Simulation summary

| Formula | Space group | Functional | Remark | Result |
|---|---|---|---|---|
| RaB$_{2}$H$_{6}$ | #160 | PET-MAD-S 1.6 (machine-learned potential) | - | elastic stiffness constant C$_{44}$ 10.44 GPa; ν$_{H}$ 0.350; polycrystalline longitudinal sound velocity 2.948 km s⁻¹; S-wave velocity of the polycrystalline material 1.417 km s⁻¹; elastic-constant Debye temperature T$_{D}$ 203.5 K |
| V2RuNiSn2 | I-42d | MACE-MPA-0 (machine-learned potential) | - | elastic stiffness constant C$_{44}$ 28.52 GPa; ν$_{H}$ 0.381; polycrystalline longitudinal sound velocity 4.922 km s⁻¹; S-wave velocity of the polycrystalline material 2.162 km s⁻¹; elastic-constant Debye temperature T$_{D}$ 278.1 K |
| Hf$_{4}$ZnSnO$_{2}$ | #187 | SevenNet-l3i5 (machine-learned potential) | without LO-TO splitting | ω$_{max}$(Γ) 450 cm⁻¹ |
| BaMoSe$_{4}$ | #88 | GGA-PBEsol | - | lowest optical phonon frequency at Γ (imaginary shown as negative) -29.88 cm⁻¹ |